First-principles data

r2SCAN gives iron at an interstitial site in orthorhombic La2ZnO4 in No. 62 (remark: with one Zn atom pushed out of its site, with the framework broken) a binding energy for single-Fe insertion of -1.94 eV. r2SCAN gives iron at an interstitial site in monoclinic La15Ni8O32 in No. 8 (remark: with the framework broken) a binding energy for single-Fe insertion of 1.34 eV.